{"compound": "NbWC", "space_group": "P3m1", "method": "PET-OMAD-S (machine-learned potential)", "volume [Å³ per atom]": 13}